Computed values

formula & symmetry & system & theory & theoretical band gap [eV] & measured \\
\hline
ZrGe & P63/mmc & - & HISS+SOC & 0.00 & ZrGe (Pnma): band gap 0 eV (metallic, no gap) \\
Cu$_{3}$Rh$_{2}$ & R-3m & on the lattice of Au2Cu3 & optB88-vdW & 0.00 & - \\
O$_{8}$Sr$_{2}$Zr$_{3}$ & C2/m & - & DD-r2SCANH & 6.92 & - \\
Cl$_{3}$In & R-3 & at 3 GPa & r²SCAN & 4.23 & - \\
ordered Mg$_{0.5}$Zn$_{1.5}$Ag & P6/mmm & - & HISS & 0.00 & - \\
Bi$_{2}$GeTe$_{4}$ & R-3m & -1.5% uniaxial strain along [0001] & revTPSS & 0.59 & unstrained Bi2GeTe4 (R-3m): band gap 0.18 eV \\
BSe & R-3m & - & HSE06 & 2.68 & - \\
LiTaS3 & R3c & - & HISS & 1.92 & - \\
CdGaZn$_{2}$ & P4/mmm & - & HISS & 0.00 & - \\
ScZrFeCo & P4mm & - & HSE06 & 0.00 & - \\
Bi$_{2}$O$_{4}$Sr & R-3m & - & DD-r2SCANH & 3.86 & - \\
Ba3ZnO & Pm-3m & - & SCAN & 0.00 & - \\
C$_{2}$N$_{4}$NbTi$_{5}$ & Amm2 & - & HSE06 & 0.00 & - \\
hcp Ag & - & +2% biaxial strain in the (11-20) plane & HSE06 & 0.00 & unstrained Ag (Fm-3m): band gap 0 eV (a metal, no gap) \\
S$_{2}$SeTe$_{2}$Zn$_{5}$ & Cm & -2% biaxial strain in the (001) plane & HSE06 & 1.92 & - \\
Cu$_{2}$InW & P4/mmm & on the lattice of WIr2In & LDA & 0.00 & - \\